Within r2SCAN, hexagonal Ge3 Si1 [P-6m2, no. 187] is found to have a lattice constant a of 3.957 Å and a lattice constant c of 12.98 Å. A freestanding sheet of monoclinic Pt1 S4 Sn1 [P2/m, no. 10] (2-layer slab) was studied in PET-OMAD-S+D3(BJ) (machine-learned potential), where its cleavage energy equals 0.68 J/m². Al_Ge (4-fold site) in orthorhombic Ge3 N8 Si3 [Imm2, no. 44] (on 1 of 6 sublattice sites) was studied in r2SCAN, where its calculated widest gap near the Fermi level equals 2.686 eV and its calculated gap between filled and empty levels equals 0.000 eV. The (0001) surface plane of hexagonal diamond (carbon) (hydrogen-terminated film, 6.2 Å thick) was studied in PBE, where its electron affinity equals 0.96 eV. orthorhombic potassium trisulfide (100) [Cmc21, no. 36] (d_slab = 3.6 Å) was studied in PBE0@PBE, where its electron affinity equals 2.27 eV. Within PBE, rhombohedral Mg1 Ni1 O2 (11-20) [R-3m, no. 166] (d_slab = 6.0 Å) is found to have a mean distance to the nearest neighbour of 2.010 Å, a distance between the film's outermost nuclei of 4.373 Å and a shortest distance between two atoms of 1.998 Å. zinc-blende cadmium(II) sulfide was studied in SCAN, where its calculated band gap equals 1.48 eV. Experiment gives CdS (F-43m) a band gap of 2.4 eV (sphalerite). Within mBJ, Ge_P in high-temperature tetragonal niobium oxide phosphate (on 1 of 4 sublattice sites) is found to have a net spin moment of the cell of 1 μB and a largest spin moment on one atom of 0.099 μB. Within PBE, L10 NiPt (110) (d_slab = 9.6 Å) is found to have a work function of 5.28 eV. Vac_Ta (q = 0) in cubic perovskite SrTaO3 [Pm-3m, no. 221] (pure-element reservoirs, 40-atom supercell) was studied in r2SCAN (remark: doubtful), where its formation energy equals -0.08 eV. Within HSE06@PBE, orthorhombic Cd2 Mg1 Te3 [Imm2, no. 44] is found to have a calculated band gap of 2.02 eV. Within PBE, a sheet of Bi4Te5S is found to have an energy of mixing from Bi2Te3 and Bi2S3 as such sheets of 16.80 meV/atom. Within PBEsol, a neutral Cu interstitial in In2GaAlO6 [P-6m2] (30-atom cell, from the pure elements) is found to have a formation energy of 3.85 eV. A freestanding sheet of monoclinic Hf1 S4 Zr1 [C2/m, no. 12] (3-layer slab) was studied in PBE+D3(BJ), where its calculated band gap equals 1.00 eV. Within PBE, orthorhombic Al5 As4 P1 [Imm2, no. 44] is found to have a bulk modulus of 70 GPa. Hf substituting for Sc in NaScAg2As2 [P-62m] (1 in 6) was studied in MS2, where its calculated gap between filled and empty levels equals 0.000 eV.